DFT results

We ran DFT-PBEsol on the (100) surface of K2HgSeTe (space group P21/m) (15.9 Å film) and found that its electron affinity is 2.91 eV.

When the SrLi₂Na₂P₂ (11-20) surface (space group R-3m) (11.1 Å thick) is calculated with HSE12s, the computed smallest direct gap is 1.491 eV.

We ran DFT-HSE06 on a Pd_{Si} center (site 2 of 3) in CaSiO₃-walstromite (1 out of 6) (remark: doubtful: a label or description may not fit the structure that was computed) and found that its mean distance from the doped site to its 4 nearest neighbours is 1.971 Å.

When the Bi₂In₃Sr₂ (100) surface (space group C2/m) (5.6 Å thick) is calculated with DFT-r2SCAN (remark: doubtful), the work function is 3.36 eV.

We ran DFT-PBEsol on CrCoP₂ (space group Pmc2₁) and found that its formation energy is -0.67 eV/atom.

When a sheet of Mn3PtS8 (space group R-3m) (2 layers) is calculated with DFT-HSE06, the net magnetic moment is 0.75 μB/atom.

When the NiCo₂Fe (110) surface (space group P4mm) (7.0 Å thick) is calculated with PBEsol+DMFT, the largest lasting moment of a d shell in the paramagnet is 2.658 μB and the largest instantaneous moment of a d shell is 2.838 μB.

We ran DFT-r2SCAN on Te substituting for P in W3P (space group C2) (1 in 8) and found that its substitution energy is 4.75 eV.